DFT results

formula	symmetry	theory	result
CaLa$_{2}$Cu$_{2}$O$_{6}$	I4/mmm	SevenNet-0 (machine-learned potential)	arithmetic mean of the Voigt and Reuss shear moduli 42.36 GPa; Hill-averaged Young's modulus 114.3 GPa; stiffness matrix element C11 240.5 GPa; stiffness matrix element C12 88.63 GPa; stiffness matrix element C13 72.70 GPa; stiffness matrix element C33 200.8 GPa
AuSrH$_{3}$	Pm$\bar{3}$m	PET-OMat-S (machine-learned potential)	arithmetic mean of the Voigt and Reuss shear moduli 23.49 GPa; Hill-averaged Young's modulus 63.66 GPa; stiffness matrix element C11 107.2 GPa; stiffness matrix element C12 56.25 GPa; stiffness matrix element C44 22.25 GPa; Hill-averaged Poisson ratio 0.355